Computed values

formula	space group	functional	result
Rh₂Sn₂Sr	P4/nmm	DFT-HSE06	computed bandgap energy 0.0 eV
F₉Na₂NpRb₃	P-3m1	r²SCAN+U	E_form -3.3 eV/atom
Ca₄Ga₂Mg	R-3m	DFT-r2SCAN	zz component of the Mg electric-field-gradient tensor in its principal axis system -0.17 ×10²¹ V/m²; Mg quadrupolar asymmetry parameter ηQ 0.00; magnitude of the Mg quadrupole coupling constant 0.839 MHz; Mg NQR frequency ν_NQR (highest line) 0.252 MHz; zz component of the Ga electric-field-gradient tensor in its principal axis system -0.95 ×10²¹ V/m²; Ga quadrupolar asymmetry parameter ηQ 0.00
C₉H₁₃NO₅	P-1	DFT-HSE06	computed min. direct gap 4.43 eV; computed band gap including spin-orbit coupling 4.40 eV